Computed values

Calculations on Janus SnSeS with G0W0@r²SCAN yield a G0W0-corrected r2SCAN minimum direct band gap of 2.33 eV and a direct QP gap minus fundamental QP gap (G_0W_0 from r2SCAN) of 0.52 eV.

With r²SCAN+rVV10, we obtain for MgGa2Te4 (space group I-42m) an average volume per atom of 31.6 Å³/atom.

With HSE06, we obtain for Ga2Br3Cl (space group Cm) a computed bandgap energy of 3.61 eV.

Calculations on PdGeSe (space group Pca21) with r²SCAN+rVV10 yield an E_f of -0.45 eV per atom.